Calculations on the (111) surface of Mn2Co21B6 (Fm-3m) with BEEF-vdW, on RPBE's structures yield a BEEF-vdW oxygen adsorption energy E_ads of -0.32 eV.

Calculations on lisiguangite (BiCuPtS3) with r2SCAN+rVV10 yield a crystal density of 7.87 g/cc, a ΔE vs. competing phases of -50 meV atom⁻¹ and a cohesive energy per atom of 4.12 eV atom⁻¹.

Calculations on BiSb2Se2 (C2/m, No. 12) with HSE06 yield a calculated smallest direct band-gap energy E_g,dir of 0.52 eV.

Calculations on Ag6Au3Cd2 (P-1, No. 2) with r²SCAN yield a shear elastic modulus of 28 GPa and a Young's modulus E of 77 GPa.

Calculations on Fe2Co5Si (P4/mmm, No. 123) with r²SCAN yield a magnetization M of 1.80 μB/atom.

With HSE06, we obtain for LaAgTiO4 (P4/nmm, No. 129) a calculated smallest direct band-gap energy E_g,dir of 3.32 eV.

With r2SCAN, harmonic, we obtain for Hf3AuN (Pm-3m, No. 221) a r2SCAN wavenumber of the lowest Γ-point optical phonon (negative when imaginary) of 79 cm^-1, a r2SCAN frequency of the highest-lying Γ phonon before the LO-TO correction of 576 cm^-1, a lowest phonon frequency at cell-doubling wave vectors from r2SCAN (negative values denote imaginary modes) of -31 cm^-1, a r2SCAN most negative phonon frequency (0 if no imaginary modes) of -31 cm^-1 and a maximum phonon energy ħω_max (r²SCAN) of 586 cm^-1.

Calculations on beta-NaFeO2-type ZnGeN2 with a search for hops corrected in HSE06 (with a learned potential, which alone relaxed some or all structures) yield a HSE06 migration barrier of interstitial Cu along the lowest-energy path of 0.383 eV.

With HSE06, we obtain for InGa7N8 (Cm, No. 8) a calculated band gap of 2.74 eV.

With r²SCAN, we obtain for CaAgP(11-20) surface (P6_3/mmc, No. 194) a surface energy γ of 0.84 J/m².

With r2SCAN+rVV10, we obtain for Sc2MoO6 (P4_2/mnm, No. 136) a shear elastic modulus of 88 GPa and a Young's modulus E of 230 GPa.

With r2SCAN+rVV10, we obtain for AgCdInS3 (I-42d, No. 122) a ΔH_f of -0.63 eV atom⁻¹.